First-principles data

formula, system, theory, remark, result
"initially bare Si0.5Ge0.5(100), with buckled dimers (p(2×2)), after adsorbing 1.6 HF per nm²", 1.23 nm² cell, r²SCAN+rVV10, one random arrangement of the alloy, "mean Bader charge before the modification (surface Si bonded to 1 F of the added atoms) 0.11 e; mean Bader charge after the modification (surface Si bonded to 1 F of the added atoms) 1.10 e; mean length of the intact back bonds to Ge, Si before the modification (surface Si bonded to 1 F of the added atoms) 2.385 Å; mean length of the intact back bonds to Ge, Si after the modification (surface Si bonded to 1 F of the added atoms) 2.436 Å"
"Ir(111) slab, initially bare, with S surface coverage of 15.7 atoms per square nanometre", in-plane supercell area: 0.76 nm2, r²SCAN+rVV10, "a rebuilt layer, which a real surface needn't reach", mean Bader charge before the modification (surface Ir bonded to 1 S of the added atoms) 0.02 e; mean Bader charge after the modification (surface Ir bonded to 1 S of the added atoms) 0.05 e; mean length of the intact back bonds to Ir before the modification (surface Ir bonded to 1 S of the added atoms) 2.706 Å; mean length of the intact back bonds to Ir after the modification (surface Ir bonded to 1 S of the added atoms) 2.722 Å
"initially bare Cu(111), after adsorbing 6.1 H per nm²", 0.66 nm² cell, r²SCAN+rVV10, -, mean Bader charge before the modification (surface Cu bonded to 1 H of the added atoms) -0.03 e; mean Bader charge after the modification (surface Cu bonded to 1 H of the added atoms) 0.08 e; mean length of the intact back bonds to Cu before the modification (surface Cu bonded to 1 H of the added atoms) 2.513 Å; mean length of the intact back bonds to Cu after the modification (surface Cu bonded to 1 H of the added atoms) 2.519 Å
rearranged OH-terminated amorphous InGaZnO4 after adsorption of 3.4 HCl/nm², in-plane supercell area: 1.16 nm2, r²SCAN+rVV10, "a rebuilt layer, which a real surface needn't reach; one patch of a glass that a learned potential made", mean Bader charge before the modification (surface Zn bonded to 1 Cl of the added atoms) 1.33 e; mean Bader charge after the modification (surface Zn bonded to 1 Cl of the added atoms) 1.31 e; mean length of the intact back bonds to O before the modification (surface Zn bonded to 1 Cl of the added atoms) 1.946 Å; mean length of the intact back bonds to O after the modification (surface Zn bonded to 1 Cl of the added atoms) 1.988 Å
"Al(111) slab, initially bare, with H surface coverage of 10.9 atoms per square nanometre", in-plane supercell area: 0.83 nm2, r²SCAN+rVV10, "a rebuilt layer, which a real surface needn't reach", mean Bader charge before the modification (surface Al bonded to 1 H of the added atoms) 0.01 e; mean Bader charge after the modification (surface Al bonded to 1 H of the added atoms) 0.41 e; mean length of the intact back bonds to Al before the modification (surface Al bonded to 1 H of the added atoms) 2.834 Å; mean length of the intact back bonds to Al after the modification (surface Al bonded to 1 H of the added atoms) 2.824 Å
"hydroxylated m-HfO2(-111) [2.3 terminal + 2.3 bridging OH nm⁻², 1.5 OH nm⁻² → Br]", in-plane supercell area: 1.31 nm2, r²SCAN+rVV10, -, mean Bader charge before the modification (surface Hf bonded to 1 Br of the added atoms) 2.72 e; mean Bader charge after the modification (surface Hf bonded to 1 Br of the added atoms) 2.67 e; mean length of the intact back bonds to O before the modification (surface Hf bonded to 1 Br of the added atoms) 2.174 Å; mean length of the intact back bonds to O after the modification (surface Hf bonded to 1 Br of the added atoms) 2.143 Å
Si(111) with a full top-site H termination (one H per top Si atom) after adsorbing 1.7 HCl per nm², in-plane supercell area: 1.15 nm2, r²SCAN+rVV10, "a rebuilt layer, which a real surface needn't reach", mean Bader charge before the modification (lifted surface Si bonded to 1 H of the added atoms) -0.01 e; mean Bader charge after the modification (lifted surface Si bonded to 1 H of the added atoms) 1.44 e; mean length of the intact back bonds to Si before the modification (lifted surface Si bonded to 1 H of the added atoms) 2.346 Å; mean length of the intact back bonds to Si after the modification (lifted surface Si bonded to 1 H of the added atoms) 2.365 Å
"TiO2 (anatase) (101) surface, clean before treatment, with O loss of 1.7 atoms/nm² compensated by 2 F per lost O", in-plane supercell area: 1.16 nm2, r²SCAN+rVV10, -, mean Bader charge before the modification (surface Ti bonded to 1 F of the added atoms) 2.33 e; mean Bader charge after the modification (surface Ti bonded to 1 F of the added atoms) 2.38 e; mean length of the intact back bonds to O before the modification (surface Ti bonded to 1 F of the added atoms) 1.999 Å; mean length of the intact back bonds to O after the modification (surface Ti bonded to 1 F of the added atoms) 1.939 Å
"initially bare RuAl(110), after adsorbing 4.0 F per nm²", 1.00 nm² cell, r²SCAN+rVV10, "a rebuilt layer, which a real surface needn't reach; r2SCAN+rVV10's magnetism here may be an artefact", mean Bader charge before the modification (surface Al bonded to 1 F of the added atoms) 1.72 e; mean Bader charge after the modification (surface Al bonded to 1 F of the added atoms) 1.91 e; mean length of the intact back bonds to Ru before the modification (surface Al bonded to 1 F of the added atoms) 2.573 Å; mean length of the intact back bonds to Ru after the modification (surface Al bonded to 1 F of the added atoms) 2.581 Å
initially bare a-Al2O3 after replacement of 2.7 O/nm² with Cl (2 Cl per O replaced), in-plane supercell area: 1.11 nm2, r²SCAN+rVV10, "a rebuilt layer, which a real surface needn't reach; one patch of a glass that a learned potential made", mean Bader charge before the modification (surface Al bonded to 1 Cl of the added atoms) 2.58 e; mean Bader charge after the modification (surface Al bonded to 1 Cl of the added atoms) 2.56 e; mean length of the intact back bonds to O before the modification (surface Al bonded to 1 Cl of the added atoms) 1.797 Å; mean length of the intact back bonds to O after the modification (surface Al bonded to 1 Cl of the added atoms) 1.806 Å
initially bare GaN(10-10) surface at HCl coverage of 2.0 nm⁻², in-plane supercell area: 0.99 nm2, r²SCAN+rVV10, -, mean Bader charge before the modification (surface Ga bonded to 1 Cl of the added atoms) 1.55 e; mean Bader charge after the modification (surface Ga bonded to 1 Cl of the added atoms) 1.68 e; mean length of the intact back bonds to N before the modification (surface Ga bonded to 1 Cl of the added atoms) 1.867 Å; mean length of the intact back bonds to N after the modification (surface Ga bonded to 1 Cl of the added atoms) 1.934 Å
"hydroxylated rutile SnO2(110), with 4.7 terminal OH and 4.7 bridging OH per nm², after replacing 2.3 OH per nm² by Cl", in-plane supercell area: 1.29 nm2, r²SCAN+rVV10, sensitive to the slab's thickness, mean Bader charge before the modification (surface Sn bonded to 1 Cl of the added atoms) 2.60 e; mean Bader charge after the modification (surface Sn bonded to 1 Cl of the added atoms) 2.53 e; mean length of the intact back bonds to O before the modification (surface Sn bonded to 1 Cl of the added atoms) 2.078 Å; mean length of the intact back bonds to O after the modification (surface Sn bonded to 1 Cl of the added atoms) 2.073 Å